Calculated properties

MgNbZn2 in Fm-3m, no. 225 by HSE12 → average volume per atom 16 Å³ per atom
BaIn2Ga2 in I4/mmm by hybrid DFT (HSE06) → average volume per atom 26 Å³ per atom
Sn5Ge2Si3 in R3m, no. 160, P = 3 GPa by AM05 → average volume per atom 26 Å³ per atom
LaCoNiP2 in I-4m2, no. 119, +1% biaxial strain parallel to (001) by HSE12 (remark: doubtful: it relaxed to a cell whose proportions differ from the given one's by over 8%) → average volume per atom 16 Å³ per atom
Ga6PAs4Sb in P3m1, no. 156 by PET-OMat-S (machine-learned potential) → average volume per atom 24 Å³ per atom
HgZn3Te4 in R3m, no. 160 by r2SCAN+rVV10 → average volume per atom 30 Å³ per atom
RuIn3 in P42/mnm, no. 136 by HISS → average volume per atom 22 Å³ per atom
Ge3S5Te in P31m, no. 157 by vdW-DF3-opt1 → average volume per atom 21 Å³ per atom
TaRuN2 in Pmma, no. 51 by MACE-MPA-0 (machine-learned potential) → average volume per atom 10 Å³ per atom
RuIrO4 in Cmmm, no. 65 by DFT (PBEsol) → average volume per atom 10 Å³ per atom
SrHfIr2Al in I-4m2, no. 119 by DFT (PBEsol) → average volume per atom 20 Å³ per atom
Ba2InO3Br in P4/nmm by DFT (PBEsol) → average volume per atom 20 Å³ per atom
Tl2BiAsTe4 in P2/m by DFT (PBEsol) → average volume per atom 32 Å³ per atom
TiAu4 in I4/m, +1.5% uniaxial strain along [100] by DFT (PBEsol) → average volume per atom 17 Å³ per atom
Hf3TiIn in Imm2, no. 44 by N12 → average volume per atom 20 Å³ per atom
ZrTiAs2 in P-6m2, no. 187 by hybrid DFT (HSE06) → average volume per atom 19 Å³ per atom